Computed values

amorphous Al<sub>0.79</sub>Nb<sub>0.21</sub>O<sub>1.71</sub> was studied in DFT (r2SCAN) (remark: a learned potential made the glass), where its static dielectric constant equals 11.8.
Within DFT (r2SCAN), amorphous Ta53Ti25Sr22 oxide (remark: a learned potential made the glass) is found to have a static dielectric constant of 20.1.
amorphous Ge<sub>0.4</sub>Te<sub>0.4</sub>Sb<sub>0.2</sub> was studied in r2SCAN+rVV10 (remark: a learned potential made the glass), where its density equals 5.638 g/cm³, its Young's modulus equals 32.6 GPa, its mean coordination equals 3.10, its mean bond length equals 2.711 Å and its formation energy equals 0.0811 eV/atom.
amorphous Sn<sub>0.45</sub>In<sub>0.35</sub>Zr<sub>0.14</sub>Ge<sub>0.06</sub>O<sub>1.825</sub> was studied in r2SCAN with HSE06's shift (remark: a learned potential made the glass), where its refractive index at 633 nm equals 2.075.
Within r2SCAN with HSE06's shift, amorphous Si–H (76 at.% Si and 24 at.% H, 2.041 g/cc) (remark: a learned potential made the glass; this method failed a lab check: refractive index) is found to have a refractive index at 633 nm of 3.742.
Within DFT (r2SCAN), amorphous Al<sub>0.33</sub>Ti<sub>0.3</sub>Hf<sub>0.24</sub>Y<sub>0.13</sub>O<sub>1.77</sub> (remark: a learned potential made the glass) is found to have a static dielectric constant of 16.9.
Within r2SCAN+rVV10, zinc indium aluminum oxide glass (In/(Zn+In+Al) = 0.25, Al/(Zn+In+Al) = 0.09) (remark: a learned potential made the glass) is found to have a density of 5.731 g/cm³, a Young's modulus of 98.2 GPa, a mean coordination of the cations of 4.50, a mean bond length of 2.017 Å and a formation energy of -1.77 eV/atom.
a-La0.59Hf0.41O1.71 was studied in r2SCAN+rVV10 (remark: a learned potential made the glass), where its density equals 7.399 g/cm³, its Young's modulus equals 92.8 GPa, its mean coordination of the cations equals 6.48, its mean bond length equals 2.340 Å and its formation energy equals -3.74 eV/atom.
amorphous Hf<sub>0.67</sub>Zr<sub>0.25</sub>Al<sub>0.08</sub>O<sub>1.96</sub> was studied in r2SCAN+rVV10 (remark: a learned potential made the glass), where its density equals 8.146 g/cm³, its Young's modulus equals 143 GPa, its mean coordination of the cations equals 6.33, its mean bond length equals 2.100 Å and its formation energy equals -3.67 eV/atom.
amorphous Hf<sub>0.78</sub>Ta<sub>0.22</sub>O<sub>2.11</sub> was studied in DFT (r2SCAN) (remark: a learned potential made the glass), where its static dielectric constant equals 19.1.
Within DFT (r2SCAN), amorphous Si<sub>0.9</sub>Ba<sub>0.1</sub>O<sub>x</sub>N<sub>y</sub> (N/(N+O) = 0.55) (remark: a learned potential made the glass) is found to have a static dielectric constant of 7.81.
Within r2SCAN with HSE06's shift, amorphous Sn<sub>0.51</sub>Zn<sub>0.18</sub>In<sub>0.17</sub>Ga<sub>0.14</sub>O<sub>1.665</sub> (remark: a learned potential made the glass) is found to have a refractive index at 633 nm of 2.065.
Within r2SCAN with HSE06's shift, amorphous Ge34Sb6Te48Se12 (remark: a learned potential made the glass; this method failed a lab check: Tauc gap, between like materials) is found to have a calculated Tauc gap of 0.509 eV.
amorphous As<sub>24</sub>Sb<sub>24</sub>Se<sub>23</sub>Te<sub>29</sub> was studied in r2SCAN with HSE06's shift (remark: a learned potential made the glass), where its refractive index at 1550 nm equals 4.106.
amorphous As<sub>31</sub>Ge<sub>39</sub>Se<sub>30</sub> was studied in DFT (r2SCAN) (remark: a learned potential made the glass), where its static dielectric constant equals 17.6.
amorphous La<sub>0.61</sub>Al<sub>0.29</sub>Ba<sub>0.1</sub>O<sub>x</sub>N<sub>y</sub> (N/(N+O) = 0.31) was studied in r2SCAN+rVV10 (remark: a learned potential made the glass), where its density equals 5.559 g/cm³, its Young's modulus equals 83.5 GPa, its mean coordination of the cations equals 5.51, its mean bond length equals 2.385 Å and its formation energy equals -2.79 eV/atom.